DFT results

According to LDA, Ba2BiTaO6 (P4/mmm) (at 8 GPa) has a mean atomic volume of 14.6 A^3/atom.
At the PET-OMat-S (machine-learned potential) level, Au7Cu3 (C2) shows a mean atomic volume of 16.3 A^3/atom.
At the r²SCAN+rVV10 level, TaW2MoSe8 (Pmm2) shows a mean atomic volume of 21.1 A^3/atom.
According to PET-MAD-S 1.6 (machine-learned potential), Hf3W3Sb2 (R32) has a mean atomic volume of 18.6 A^3/atom.